DFT results

1. CrCoNi3 in P21/m: r2SCAN mean Bader charge (Cr) 0.68 e, mean Bader charge (Co) 0.06 e, mean Bader charge (Ni) -0.25 e
2. C10H13NO in P1: r2SCAN+rVV10 mean Bader charge (C) 0.13 e, mean Bader charge (H) 0.10 e, mean Bader charge (O) -1.27 e, mean Bader charge (N) -1.35 e
3. C10H12CdCl2CuN4O7 in P-1: r2SCAN+rVV10 mean Bader charge (Cl) -0.69 e
4. C14H16CuN4O5 in P-1: r2SCAN+rVV10 mean Bader charge (N) -1.31 e, mean Bader charge (H) 0.12 e, mean Bader charge (Cu) 1.19 e, mean Bader charge (C) 0.58 e, mean Bader charge (O) -1.21 e
5. Tl3PbCl5 in P41: r2SCAN+rVV10 mean Bader charge (Tl) 0.74 e, mean Bader charge (Pb) 1.33 e, mean Bader charge (Cl) -0.71 e
6. C2H8FN4O4P in Cc: r2SCAN+rVV10 mean Bader charge (C) 1.94 e, mean Bader charge (H) 0.53 e, mean Bader charge (P) 3.88 e, mean Bader charge (O) -1.46 e, mean Bader charge (N) -1.33 e, mean Bader charge (F) -0.85 e
7. Cu4Sb in I4/m: r2SCAN mean Bader charge (Cu) 0.01 e, mean Bader charge (Sb) -0.06 e
8. C14H15Cl2HgN3 in P-1: r2SCAN+rVV10 mean Bader charge (N) -1.29 e, mean Bader charge (H) 0.07 e, mean Bader charge (Hg) 0.91 e, mean Bader charge (C) 0.23 e, mean Bader charge (Cl) -0.59 e
9. NdRhZn in Pnma: r2SCAN mean Bader charge (Nd) 1.42 e, mean Bader charge (Rh) -1.33 e, mean Bader charge (Zn) -0.08 e
10. Y3Te2 in R-3m: r2SCAN+rVV10 mean Bader charge (Y) 1.03 e, mean Bader charge (Te) -1.55 e
11. LaCuGa2 in Cmcm: r2SCAN mean Bader charge (La) 1.36 e, mean Bader charge (Cu) -0.48 e, mean Bader charge (Ga) -0.44 e
12. Mn3O2F4 in C2: r2SCAN+U mean Bader charge (Mn) 1.83 e, mean Bader charge (O) -1.16 e, mean Bader charge (F) -0.79 e
13. Ti6IrGe2 in P-62m: r2SCAN mean Bader charge (Ti) 1.09 e, mean Bader charge (Ir) -2.73 e, mean Bader charge (Ge) -1.91 e
14. In2Zr3OF12 in R-3m: r2SCAN mean Bader charge (In) 0.98 e, mean Bader charge (Zr) 2.87 e, mean Bader charge (O) -1.27 e, mean Bader charge (F) -0.77 e
15. VAu7 in Fm-3m: r2SCAN mean Bader charge (V) 1.19 e, mean Bader charge (Au) -0.17 e
16. Pt7Al3 in C2/m: r2SCAN mean Bader charge (Pt) -0.95 e, mean Bader charge (Al) 2.22 e
17. niobium disulphide (NbS2) in P-6m2: r2SCAN+rVV10 mean Bader charge (Nb) 1.73 e, mean Bader charge (S) -0.87 e
18. YNi2In3 in P6/mmm: r2SCAN mean Bader charge (Y) 1.66 e, mean Bader charge (Ni) -0.58 e, mean Bader charge (In) -0.16 e
19. Co4Be3B in P4/mmm: r2SCAN mean Bader charge (Co) -1.14 e, mean Bader charge (Be) 1.57 e, mean Bader charge (B) -0.15 e
20. CsBiCdTe3 in Cmcm: r2SCAN+rVV10 mean Bader charge (Cs) 0.78 e, mean Bader charge (Bi) 0.87 e, mean Bader charge (Cd) 0.52 e, mean Bader charge (Te) -0.72 e
21. gamma-zinc dichloride: r2SCAN+rVV10 mean Bader charge (Zn) 1.18 e, mean Bader charge (Cl) -0.59 e
22. CaLaBiFeO6 in Pc: r2SCAN+U mean Bader charge (Ca) 1.61 e, mean Bader charge (La) 2.15 e, mean Bader charge (Bi) 2.13 e, mean Bader charge (Fe) 1.90 e, mean Bader charge (O) -1.30 e
23. HfZr2Ni3PdAs4 in Pm: r2SCAN mean Bader charge (Hf) 1.69 e, mean Bader charge (Zr) 1.63 e, mean Bader charge (Ni) -0.19 e, mean Bader charge (Pd) -0.59 e, mean Bader charge (As) -0.95 e
24. PdCuAuZn in F-43m: r2SCAN mean Bader charge (Pd) -0.31 e, mean Bader charge (Cu) 0.29 e, mean Bader charge (Au) -0.56 e, mean Bader charge (Zn) 0.59 e
25. KHoSiS4 in P21: r2SCAN mean Bader charge (K) 0.86 e, mean Bader charge (Ho) 2.00 e, mean Bader charge (Si) 2.72 e, mean Bader charge (S) -1.39 e
26. Sc2Ni2Ga in Cmmm: r2SCAN mean Bader charge (Sc) 1.52 e, mean Bader charge (Ni) -1.05 e, mean Bader charge (Ga) -0.93 e
27. C20H10F6 in C2/c: r2SCAN+rVV10 mean Bader charge (C) 0.17 e, mean Bader charge (H) 0.06 e, mean Bader charge (F) -0.67 e
28. AuO in C2/m: r2SCAN+rVV10 mean Bader charge (Au) 0.85 e, mean Bader charge (O) -0.85 e
29. Cs2Li2NpTe4 in C2/m: r2SCAN+rVV10 mean Bader charge (Cs) 0.76 e, mean Bader charge (Li) 0.87 e, mean Bader charge (Np) 1.73 e, mean Bader charge (Te) -1.25 e
30. Y2ZnAl2 in C2/m: r2SCAN mean Bader charge (Y) 1.49 e, mean Bader charge (Zn) -1.51 e, mean Bader charge (Al) -0.74 e
31. HfVF6 in C2/m: r2SCAN+U mean Bader charge (Hf) 2.93 e, mean Bader charge (V) 1.68 e, mean Bader charge (F) -0.77 e
32. NbWFe4 in F-43m: r2SCAN mean Bader charge (Nb) 1.04 e, mean Bader charge (W) -0.07 e, mean Bader charge (Fe) -0.24 e